Simulation summary

When Ir on the Co site (Ir_{Co}) in cobalt distannide (CoSn2) (space group I4/mcm) (1/8 substitution) is calculated with r2SCAN meta-GGA, the energy of substitution is -0.9 eV.
When Ga on the Cd site (Ga_{Cd}) in cubic perovskite rubidium cadmium trifluoride (1/7 substitution) is calculated with HSE06 hybrid DFT (remark: doubtful: it includes the strain energy of another functional's geometry), the energy of substitution is 0.5 eV.
We ran r²SCAN+SOC on Pd on the Ag site (Pd_{Ag}) in AgCo2Sc5 (space group Fmmm) (1/4 substitution) (remark: doubtful: it includes the strain energy of another functional's geometry) and found that its energy of substitution is -1.3 eV.
We ran optPBE-vdW on Fe on the Ru site (Fe_{Ru}) in Pd2RuTa (space group P4/mmm) (1/8 substitution) (remark: doubtful: it includes the strain energy of another functional's geometry) and found that its energy of substitution is 0.3 eV.
When Ta on the W site (Ta_{W}) in hP12-tungsten diboride (space group P63/mmc) (1/16 substitution) is calculated with r2SCAN meta-GGA, the energy of substitution is -1.2 eV.
We ran SevenNet-0 (machine-learned potential) on As substituting for Se in Be4SeTe3 (space group P-4m2) (1 in 8) and found that its energy of substitution is 1.3 eV.
We ran DFT-LDA on Fe on the Cu site (Fe_{Cu}) in Cu3AsS4 (space group P-43m) (1/12 substitution) (remark: doubtful: it includes the strain energy of another functional's geometry) and found that its energy of substitution is 0.2 eV.
When Fe substituting for Si (site 1 of 2) in keatite (SiO2) (space group P43212) (1 in 12) is calculated with HSE06 hybrid DFT (remark: doubtful: it includes the strain energy of another functional's geometry), the energy of substitution is 6.7 eV.
When Hf substituting for Zr (site 2 of 3) in Zr3Ta4C7 (space group Cm) (1 in 9) is calculated with DFT (PBEsol), the energy of substitution is -0.2 eV.
We ran HSE06 hybrid DFT on Mo on the Sn site (Mo_{Sn}) in stannite CCdTS (1/5 substitution) (remark: doubtful: it includes the strain energy of another functional's geometry) and found that its energy of substitution is 0.5 eV.
We ran r2SCAN meta-GGA on B on the N site (B_{N}) (3-fold site) in hexagonal ditungsten trinitride (1/24 substitution) (remark: doubtful: it includes the strain energy of another functional's geometry) and found that its energy of substitution is -4.2 eV.
We ran r²SCAN+rVV10 on In on the Ge site (In_{Ge}) (site 6 of 8) in Ge4Si3 (space group Cm) (1/24 substitution) (remark: doubtful) and found that its energy of substitution is 0.8 eV.
When Au substituting for Te (site 2 of 5) in Ga7Te10 (space group R32) (1 in 20) is calculated with r2SCAN meta-GGA (remark: doubtful), the energy of substitution is 1.4 eV.
We ran DFT (PBEsol) on Ga substituting for Au (next to 2 Si) in Ba2Au3Si (space group Pmm2) (1 in 12) and found that its energy of substitution is 0.2 eV.
When Ge on the Si site (Ge_{Si}) in Cu2MgSiSe4 (space group Pmn21) (1/4 substitution) is calculated with MACE-MPA-0 (machine-learned potential), the energy of substitution is 0.4 eV.
We ran rev-vdW-DF2 on Cd on the Al site (Cd_{Al}) (9-fold site) in Al16Rh7Ti6 (space group Fm-3m) (1/16 substitution) (remark: doubtful: it includes the strain energy of another functional's geometry) and found that its energy of substitution is 2.1 eV.